Computed values

- Ag4Au5Cu in P2/m: HSE06 formation energy per atom -0.1 eV per atom
- ZnCr2GeO6 in R3: HSE12s theoretical largest eigenvalue gap in the neighborhood of the Fermi level 5.315 eV, theoretical energy of the lowest unoccupied state relative to the highest occupied state 5.315 eV, max. atomic spin moment m_s 2.670 μB
- FeB in Cmcm, Au substituting for Fe, 1 in 12: r2SCAN DOS near E_F (about ±0.4 eV) 0.466 states/eV per atom, spin polarisation in the vicinity of the Fermi level -47.42 %, total magnetic moment per cell 20.87 μB, max. atomic spin moment m_s 2.276 μB
- tetragonal UCo2Ge2 in I4/mmm, Cu atom occupying a Co lattice site (Cu_Co), 1/10 substitution: r2SCAN (remark: doubtful: it includes the strain energy of another functional's geometry) substitution energy 0.4 eV
- hexagonal Hf3Pd2In3 in P-62m: AM05 DOS near E_F (about ±0.2 eV) 0.683 states/eV per atom
- tetragonal CaMg8 in I4/mmm, Li atom occupying a Mg lattice site (Li_Mg) (next to 1 Ca and 11 Mg), 1/24 substitution: HSE06 DOS near E_F (about ±0.4 eV) 0.418 states/eV per atom
- Sr2NiCu3Si2 in P3m1, (11-20) surface, 6.1 Å film: MACE-MPA-0 (machine-learned potential) surface formation energy 1.0 J m-2
- angelellite (Fe4As2O11) in P-1, neutral O monovacancy (V_O) (site 2 of 6), 34-atom supercell, referenced to the pure elements: optB88-vdW (remark: not the ground state; doubtful: it includes the strain energy of another functional's geometry) formation energy E_f 1.7 eV
- LaAg4Sn in F-43m, neutral Sn-on-Ag antisite, 24-atom cell: OFR2 DOS near E_F (about ±0.4 eV) 0.493 states/eV per atom
- orthorhombic Au2Ag7Sn3 in Amm2, Al atom occupying a Sn lattice site (Al_Sn) (next to 6 Ag and 6 Sn), 1/9 substitution: HSE06 DOS near E_F (about ±0.4 eV) 0.262 states/eV per atom
- monoclinic Y4CoCuS2 in Pm: PBEsol DOS near E_F (about ±0.4 eV) 0.655 states/eV per atom, mixing energy relative to Y2CuS and Y2CoS in the Cmcm structure 12.12 meV atom⁻¹
- cubic Ti6Ni7Al16 in Fm-3m, neutral Ni-on-Al antisite (Ni_Al) (12-fold site), 29-atom supercell, referenced to the pure elements: r2SCAN formation energy E_f 0.4 eV
- monoclinic Sn3AsTe2 in C2/m: LDA theoretical band gap E_g 0.0 eV
- monoclinic Au7Ag3Sn2 in P2/m, In atom occupying a Sn lattice site (In_Sn), 1/4 substitution: PBEsol DOS near E_F (about ±0.4 eV) 0.346 states/eV per atom
- tetragonal ordered Rb2S0.5Se0.5(101) slab in P4/mmm, d_slab = 4.5 Å: HSE06 electron affinity χ 1.0 eV
- hexagonal BaTiO3, W atom occupying a Ti lattice site (W_Ti) (site 1 of 2), 1/6 substitution: r2SCAN (remark: doubtful) substitution energy 3.9 eV
- tetragonal BaPd2SnSb in P4/nmm, neutral Ba monovacancy (V_Ba), 30-atom supercell, referenced to the pure elements: HSE06 (remark: doubtful: it includes the strain energy of another functional's geometry) formation energy E_f 4.0 eV
- orthorhombic ordered Hf0.5Ti0.5Si2 in F222: r2SCAN lattice parameter a 4.911 angstrom, cell parameter along the b axis 8.423 angstrom, cell length c 8.727 angstrom
- rhombohedral Rb2AuCl in R-3m, neutral Li interstitial defect (Li_i), 28-atom supercell, referenced to the pure elements: HSE06 (remark: doubtful: it includes the strain energy of another functional's geometry) formation energy E_f 0.5 eV
- trigonal ordered Ta0.5Nb0.5N in P3m1, Ti atom occupying a Nb lattice site (Ti_Nb) (site 4 of 4), x_Ti = 8.33%: r2SCAN+SOC DOS near E_F (about ±0.4 eV) 0.209 states/eV per atom
- tetragonal Cu3Al in I4/mmm: rev-vdW-DF2 DOS near E_F (about ±0.4 eV) 0.297 states/eV per atom
- Ta4Se7S in Cm: rVV10 theoretical band gap E_g 0.0 eV
- trigonal Sc10As3Se3 in P31m, neutral Sc monovacancy (V_Sc) (15-fold site), 48 atoms/cell: LDA DOS near E_F (about ±0.4 eV) 0.774 states/eV per atom
- tetragonal TiPtNiZn in I-4m2, Nb atom occupying a Ti lattice site (Nb_Ti), 1/8 substitution: r2SCAN+SOC DOS near E_F (about ±0.4 eV) 0.653 states/eV per atom
- CrFe4Rh in F-43m, neutral Fe-on-Rh antisite, 24-atom cell: LDA (remark: doubtful) DOS near E_F (about ±0.4 eV) 1.182 states/eV per atom, spin polarisation in the vicinity of the Fermi level 8.26 %, total magnetic moment per cell 21.34 μB, max. atomic spin moment m_s 2.468 μB
- monoclinic TaTi2Sn2Se10 in C2/m, sheet, 1-layer-thick film: rVV10 theoretical band gap E_g 0.0 eV
- orthorhombic Ag5AuSn2 in Amm2: HSE06 formation energy per atom 0.0 eV per atom
- orthorhombic ordered BaMg2In1.5Ga0.5 in C222, Zn atom occupying an In lattice site (Zn_In) (4-fold site), 1/9 substitution: HSE06 DOS near E_F (about ±0.4 eV) 0.484 states/eV per atom
- orthorhombic LaZnAl in Pnma: HSE06 DOS near E_F (about ±0.4 eV) 0.395 states/eV per atom
- Mn3Fe9Co2Ni in Cm: HSE06 (remark: doubtful: it includes the strain energy of another functional's geometry) formation energy per atom 0.5 eV per atom
- Ti2AlC in R3m, (11-20) surface, 9.1 Å film: HSE06 theoretical band gap E_g 0.0 eV [measured: bulk Ti2AlC (MAX phase, P63/mmc): band gap 0 eV (a metal, no gap)]
- rhombohedral ordered Sc0.5In0.375Al0.125N in R3m, neutral In monovacancy (V_In) (site 1 of 3), 48 atoms/cell: LDA (remark: doubtful: the moment doesn't fit the electron count, so bands are partly filled on this k-mesh) total magnetic moment per cell 1.174 μB, max. atomic spin moment m_s 0.315 μB